First-principles data

Within LDA, Gd- and F-doped o-HfO2 (Pca2₁), Gd on 6.25% of cation sites and F on 3.12% of anion sites (stress-free, single Hf30Gd2O62F2 special quasirandom structure, collective polarization reversal through the Pbcm intermediate with oxygen crossing the cation planes) (remark: not checked against measurements) is found to have a ferroelectric switching barrier of 163.1 meV per formula unit, an energy of the polarization-reversed state with respect to the starting state, for a fixed dopant arrangement of 6.7 meV per formula unit and a half the switched polarization along c of 66.5 μC/cm2. Within r2SCAN, a regular Si-Si bond with added H and OH near the interface of SiO2 on Si(001) (model 3) (1.6 Å on the silicon side of interface no. 1) (remark: one site in one model; one charge is only metastable; a lower structure may be missing; its depth differs with its charge; the same calculation in HSE06 missed its lab check) is found to have a +2/0 CTL with respect to the VBM of Si of -0.23 eV. gaseous AlCl(OH2) (name: aquachloroaluminium) was studied in G0W0@ωB97X-D3(BJ)//ωB97X-D3(BJ), where its E_B of occupied level 1 (numbered from the HOMO, degenerate levels grouped) equals 8.4 eV. Within PBEsol ΔSCF on HSE06 geometries, an O atom (bonded to 3 Si at 1.82 to 1.84 Å; 0.3 Å from the defect's centre; 2.5 Å into the 4H-SiC from the interface) at a C vacancy (charge +1; spin moment 1 μB; 2.2 Å into the 4H-SiC from the interface) in a stack of SiO2 on 4H-SiC(11-20) (remark: atoms' shifts narrowly missed their lab check; one small model of the interface; the mean of any spin-split line; atoms move off their sites) is found to have an O 1s BE shift vs. the same atom without the defect of 1.74 eV. BH3* dissociation to BH2* + H* on Cl/Ir(111) with 7.8 Cl atoms/nm² (in-plane cell area 1.03 nm²) was studied in harmonic transition-state theory on optB88-vdW//rev-vdW-DF2 (remark: the same calculation in rev-vdW-DF2 missed its lab check on clean surfaces' barriers; the search may have missed a lower arrangement of the layer; any barrier to entering the layer is left out; the saddle is mainly another motion than the bond's breaking; further bonds break past the saddle), where its log10 of the reactive sticking coefficient at 300 °C, neglecting site blocking by the layer equals 0.0. Within HSE06, an O vacancy holding one H in amorphous In-Sc oxide (In:Sc = 5:1) (remark: a learned potential made the glass; not checked against measurements; in r2SCAN it would probably ionise first at some sites) is found to have a site-to-site standard deviation of the minimum single-hop barrier from metal-bound H to a hydroxyl, q = +1 of 0.30 eV. Within r2SCAN, I bound to the Rh vacancy in RhSi in Pnma (I coordinated by 5 Rh and 5 Si, one Si displaced from its lattice site onto the Rh sublattice) is found to have a Bader charge on I of 0.08 e and a Bader atomic volume of iodine of 19.7 Å3. A C atom (in C3H9Si; bonded to 3 H and Si) of the adsorbed product of the step SiHMe3 → SiMe3* + H* on bare Ta(110) (coverage 0.81 per nm²) was studied in RPBE ΔSCF on r2SCAN+rVV10 geometries (remark: not checked against measurements; the product may have lower forms), where its core-level C 1s binding-energy shift (relative to C bonded to 3 H and Si in gaseous SiHMe3, after adding the adsorbate-free surface's work function) equals -1.36 eV. Within RPBE on r2SCAN geometries, Pt on Mo's site in MoP in P-6m2 (rich limits set by the pure elements or spontaneous vacancies, ignoring other compounds) (remark: not checked against measurements) is found to have a defect formation energy of dissolved Pt, Mo-rich chemical potentials, bulk Pt reference of 2.01 eV and a defect formation energy of dissolved Pt, P-rich chemical potentials, bulk Pt reference of 0.76 eV. Within DD-PBE0 on HSE06 geometries, a Ca substitutional on Al neighboring a Ti substitutional on Al in wurtzite AlN (charge +1, spin 1/2, about C1 symmetry, nucleus: Al with 4 N at 1.85 to 1.90 Å, 1.9 Å from the atom with the most spin, the higher in isotropic coupling's size of 2 such) is found to have an aluminum-27 nuclear quadrupole coupling eQV_zz/h of 6.46 MHz and a spin-up minus spin-down electron count in the atom's Voronoi cell of -0.005 electrons. Within HSE06 on r2SCAN geometries, α-Ga2O3 (R-3c) doped with H on 2.08% of the O sites (1.3×10²¹ cm⁻³) (periodically repeated neutral dopants, lattice constants fixed at the undoped r2SCAN values, no SOC) (remark: not checked against measurements) is found to have a ratio of free-electron concentration to dopant concentration of 1 and a computed intrinsic band gap of the host material of 4.616 eV. Within HISS, Ga substituting for As near the interface of Al2O3 with the cation-terminated In0.5Ga0.5As(001) surface (0.7 Å into the In0.5Ga0.5As from interface 2, the lower cation-terminated (001) face of In0.5Ga0.5As against Al2O3, at a site bonded to 2 Ga + 2 In, Fermi level at the VBM of In0.5Ga0.5As, against α-Ga and grey As) (remark: one site in one model; includes a wider rearrangement of the stack; the defect moves or rebonds away from this site; not converged with the cell's size; a hybrid's energy for a metal is a doubtful reference; not checked against measurements) is found to have a ΔH_f (q = +2) of 0.10 eV and a ΔH_f (q = +1) of 0.93 eV. A Hf substitutional on Si neighboring a Hf substitutional on Si in quartz (SiO2) in P3221 (charge -1, spin 1/2, about C1 symmetry, nucleus: Hf with 4 O at 1.93 to 1.96 Å, part of the defect, 3.04 Å from the atom with the most spin) was studied in HSE06, where its spin-up minus spin-down electron count in the atom's Voronoi cell equals 0.247 electrons, its s-orbital spin population in the atom's PAW sphere equals 0.005 electrons, its spin-up minus spin-down p occupation in the atom's PAW sphere equals 0.010 electrons and its d-projected spin magnetization within the atom's PAW sphere equals 0.110 electrons. Within harmonic transition-state theory on optB88-vdW//rev-vdW-DF2, the reaction Ta((CH3)3CN)(N(CH3)2)3* → Ta(CH3C(CH2)(CH3)N)(N(CH3)2)3* + H* on N-terminated ε-TaN(10-11) (remark: the same calculation in rev-vdW-DF2 missed its lab check on barriers) is found to have a log10 of the rate constant of the forward reaction in s⁻¹ at 200 °C of 8.9, a log10 of the rate constant of the forward reaction in s⁻¹ at 300 °C of 9.5, a log10 of the rate constant of the forward reaction in s⁻¹ at 400 °C of 10.0, a common logarithm of the rate constant of the back reaction in s⁻¹ per site, at 300 °C and unit coverages of 2.0 and a log10 of the reaction probability per incident gas molecule at 300 °C of 0.0. the reaction Ru(C2H5)Cp(CO)2* → RuCp(CO)2* + C2H5* on Ru(10-15) precovered with 1.8 (Cp) per nm² (in-plane cell area 1.69 nm²) was studied in harmonic transition-state theory on rev-vdW-DF2 (remark: this method missed its lab check on clean surfaces' barriers; the barrier may be far too high, as the path may not begin at the reactant's lowest pose; may be too fast, as any rise to the separated fragments isn't counted), where its log10 of the rate constant of the forward reaction in s⁻¹ at 200 °C equals 2.6, its log10 of the rate constant of the forward reaction in s⁻¹ at 300 °C equals 4.4, its log10 of the rate constant of the forward reaction in s⁻¹ at 400 °C equals 5.6 and its log10 of the reactive sticking coefficient at 300 °C, neglecting site blocking by the layer equals 0.0. The reaction B-N + HCl → B-Cl + H-N of one molecule with one B-N bond in amorphous sp²-BN (after reaction at one 1.44 Å bond chosen for a low-lying TS, a site with 3 N neighbors on the attacked B and 3 B on the leaving N, at 106° and 112° to the bond) was studied in r2SCAN+rVV10 (remark: the glass is a bond-switching model), where its distance of the departing nitrogen atom from the attacked boron atom equals 2.56 Å, its distance of the molecule's chlorine atom from the attacked boron atom equals 1.81 Å, its distance d(Cl–H) between the molecule's Cl and the H being transferred equals 2.58 Å and its leaving N–transferred H separation equals 1.02 Å. The band of the O-H stretch of hydrogen-bonded OH bonded to two Hf (2 modes per cell) at the reacting site before the step O-H* + SiH3(NSi2H6) → O-SiH3* + disilazane on hydroxylated (-111) surface of monoclinic HfO2 with 2.3 terminal OH/nm² and 2.3 bridging OH/nm² (in-plane cell area of 1.3 nm²) was studied in PBEsol (remark: such values missed their lab check in r2SCAN+rVV10), where its mean harmonic wavenumber weighted by IR intensity equals 2684 1/cm. An In atom (bonded to 5 O at 2.07 to 2.15 Å) (the higher in coupling of 2 such) in amorphous In-Zn oxide (In:Zn = 5:1) (defect-free, quenched sample 4) was studied in r2SCAN (remark: such values missed their lab check, which had only other elements; a learned potential made the glass), where its ¹¹⁵In C_Q equals 220 MHz and its η_Q equals 0.34. Within LAK on r2SCAN geometries, an O atom (bonded to 1 In and 2 Ga; 3.21 Å from the defect) at interstitial H (charge +1; as a hydroxyl; nearest metals Ga at 2.3 Å, Ga at 2.6 Å, In at 2.7 Å, Ga at 2.8 Å and In at 3.0 Å) in amorphous In-Ga-Zn oxide (In:Ga:Zn = 1:2:1) (remark: such values missed their lab check; a learned potential made the glass) is found to have a ¹⁷O C_Q of 3.97 MHz. the transition state of the gas-phase ligand exchange Sc(Me-amd)Cp2 + SiH3N(CH3)2 → Sc(N(CH3)2)Cp2 + SiH3N(C(CH3)(NCH3))(CH3) (singlet path, step 1 of 2; Me-amd: N,N'-dimethylacetamidinate) was studied in ωB97X-D3(BJ), where its imaginary-mode wavenumber (magnitude) equals 59 1/cm and its Hirshfeld charge of the first reactant fragment equals -0.12 e. Within HSE06, an O vacancy with added 2 F near the interface of SiO2 on Si0.5Ge0.5(001) strained to Si (depth in Si0.5Ge0.5 = 0.3 Å, relative to interface 1) (remark: one site in one model) is found to have a total spin magnetization in charge state +1 of 1 μ_B and a max. Hirshfeld spin per atom (Ge, q = +1) of 0.50 μ_B. the pre-reactive complex for the protonolysis reaction Zr(NH2)F3 + NH3 → Zr(NH2)2F2 + HF in the gas phase (singlet state) was studied in PBE0-D3(BJ)//ωB97X-D3(BJ) (remark: not checked against measurements), where its relative enthalpy at 298 K (vs. separated reactants) equals -79.4 kJ mol⁻¹. the gas-phase addition RuOF4 + HI → Ru(OH)F4I was studied in ωB97M-V//ωB97X-D3(BJ) (remark: spin-contaminated), where its Eckart κ(T) at T = 100 °C for the highest TS of the reaction on the singlet surface equals 7.5, its Eckart κ(T) at T = 200 °C for the highest TS of the reaction on the singlet surface equals 2.9, its Eckart κ(T) at T = 300 °C for the highest TS of the reaction on the singlet surface equals 2 and its Eckart κ(T) at T = 400 °C for the highest TS of the reaction on the singlet surface equals 1.6. Within RPBE//r2SCAN+rVV10, the ligand transfer F* + Ga(NMe2)3 → NMe2* + GaF(NMe2)2, which hands NMe2 to a top Ga atom (originally bonded to 3 F and 2 O) on surface-fluorinated β-Ga2O3(010), 11.6 F nm⁻² (surface area of 1.37 nm² per cell) (remark: r2SCAN+rVV10 missed its lab check on barriers; a higher saddle may lie on the way; the surface is metastable, as it has a lower form) is found to have an energy barrier from the adsorbed state of 1.43 eV, a relative energy of the transition state, with the separated reactants as zero of 0.25 eV, an activation energy of the reverse reaction, measured from the adsorbed products of 1.32 eV and an overall energy barrier, desorption included (largest energy rise from any state to any later state) of 1.43 eV.